DFT results

Calculations on europium iridium phosphide (EuIr₃P) [P4/nmm] with r2SCAN meta-GGA yield an E_form of -0.7 eV/atom. Calculations on cesium barium antimonide (CsBaSb) [Pnma] with HSE06 under pressure (with r2SCAN's cells and pressures) yield a HSE06 band gap volume deformation potential of -2.87 eV and a HSE06 volume deformation potential of the minimum direct band gap of -2.87 eV.